Calculations on an orthorhombic zinc germanium dinitride(100) slab (Pna2_1, no. 33) (d_slab = 13.8 Å) with HSE06@PBE yield an ionisation energy of 6.43 eV.